HSE predicts that a neutral S monovacancy (V_S) in triclinic ScSeS (P-1) (relative to the pure elements, supercell of 36 atoms) (remark: doubtful: it includes the strain energy of another functional's geometry) has a defect formation enthalpy ΔHf of 2.92 eV.
HSE06+D3(BJ) predicts that neutral interstitial Br (Br_i) in orthorhombic WCl3Br (Immm) (relative to the pure elements, supercell of 30 atoms) (remark: doubtful: it includes the strain energy of another functional's geometry) has a defect formation enthalpy ΔHf of 1.13 eV.
AM05 predicts that a neutral Ga antisite on the Sb site (Ga_Sb) (site 2 of 3) in monoclinic Ga4AlAs2Sb3 (Cm) (relative to the pure elements, supercell of 30 atoms) (remark: doubtful: it includes the strain energy of another functional's geometry) has a defect formation enthalpy ΔHf of 1.32 eV.
HSE gives a neutral Ir antisite on the Ge site (Ir_Ge) in orthorhombic CuIrGeS4 (Imma) (relative to the pure elements, supercell of 28 atoms) (remark: doubtful: it includes the strain energy of another functional's geometry) a defect formation enthalpy ΔHf of 0.23 eV.
r²SCAN+D4 gives the neutral O interstitial (O_i) in rhombohedral In6PAs5 (R3) (relative to the pure elements, supercell of 24 atoms) a defect formation enthalpy ΔHf of -1.42 eV.
r²SCAN+D3(BJ)-ATM predicts that a neutral In monovacancy (V_In) (next to 1 Ga, 1 S and 2 Se) in monoclinic In3GaSe2S2 (Cm) (relative to the pure elements, supercell of 24 atoms) (remark: doubtful: it includes the strain energy of another functional's geometry) has a defect formation enthalpy ΔHf of 3.26 eV.
r²SCAN predicts that a neutral K monovacancy (V_K) in orthorhombic KGaSb4 (Pnma) (relative to the pure elements, supercell of 48 atoms) has a defect formation enthalpy ΔHf of 2.27 eV.
SevenNet-0 (machine-learned potential) predicts that a neutral H interstitial in Y3Pd2 (R-3) (30-atom cell, Y-rich) has a defect formation enthalpy ΔHf of -0.88 eV.